Calculated properties

Within GGA-PBEsol, WSeO6 (space group Fm-3m, No. 225) is found to have a highest Γ-point phonon frequency of the simulation cell of 1018 cm⁻¹. A sheet of Sn2PtS4Se2 (-0.8% biaxial strain in its plane) was studied in HSE06@PBE, where its ionisation energy equals 6.7 eV. A two-dimensional structure of TiSSe (in the SnSSe lattice) was studied in HSE (remark: doubtful), where its conduction band minimum below the vacuum level equals 5.3 eV. Within LAK, Al6N5As (space group Cm, No. 8) (remark: doubtful: it includes the strain energy of another functional's geometry) is found to have a formation energy of -1.1 eV per atom. ordered Cd0.5Hg0.5I2 (space group C2/m, No. 12) was studied in PBE+D3(BJ), where its bulk modulus B equals 18 GPa. CdSnO2 (space group Cmc21) was studied in LAK (remark: doubtful: it includes the strain energy of another functional's geometry), where its formation energy equals -1.3 eV per atom. Within GGA-PBEsol, Si5C4Ge (space group I-4m2) (+1% uniaxial strain along [001]) (remark: doubtful: the k-mesh, or the interpolation on it, may be too coarse) is found to have an electronic DOS in a window of about ±0.2 eV centered on the Fermi energy of 0.134 states/eV per atom. Within GLLB-SC, KI (space group Fm-3m, No. 225) is found to have a direction-averaged hole mass m_h (harmonic mean) of 1.272 m_e.